Computed values

At the MACE-MPA-0+D3(BJ) (machine-learned potential) level, Rb<sub>3</sub>AuO<sub>2</sub> in R-3c, no. 167 shows a lowest optical phonon at the zone centre (negative if imaginary) of 40.51 cm⁻¹. At the PET-OMat-S+D3(BJ) (machine-learned potential) level, In<sub>2</sub>GaAsSb<sub>2</sub> in P3m1, no. 156 (4.5 GPa) shows a lowest optical phonon at the zone centre (negative if imaginary) of 22.63 cm⁻¹. According to PET-OMat-S (machine-learned potential), CoAl<sub>3</sub> in P4/mmm, no. 123 ((001) in-plane biaxial strain of +2.4%, no out-of-plane cell relaxation) has a lowest optical phonon at the zone centre (negative if imaginary) of 18.13 cm⁻¹. At the PET-OMAD-S (machine-learned potential) level, ZrTiNb<sub>4</sub>N<sub>6</sub> in C2, no. 5 shows a lowest optical phonon at the zone centre (negative if imaginary) of -111.8 cm⁻¹. According to DFT (r2SCAN), a sheet of Sn2GeCdO4 (on the lattice of Sn2GeZnO4) has a lowest optical phonon at the zone centre (negative if imaginary) of -151.4 cm⁻¹. At the DFT-PBE level, Zr<sub>2</sub>As<sub>3</sub>PS<sub>12</sub> in Pm, no. 6 (applied [001]–[010] shear of +0.75%) shows a lowest optical phonon at the zone centre (negative if imaginary) of 50.29 cm⁻¹. At the DFT-PBEsol level, alpha-calcium difluoride shows a lowest optical phonon at the zone centre (negative if imaginary) of 254.0 cm⁻¹. According to SevenNet-0 (machine-learned potential), BaBiO<sub>2</sub>I in Cmcm, no. 63 has a lowest optical phonon at the zone centre (negative if imaginary) of 41.50 cm⁻¹.